DFT results

compound; space group; system; theory; ionization energy [eV]
La1 N2 O1 Ta1; P2₁/m; (010)-oriented surface, 7.8 Å thick layer; HSE06; 4.8
Al1 In3 N5 Sc1; Imm2; (100)-oriented surface, 3.4 Å thick layer; GGA-PBEsol; 4.7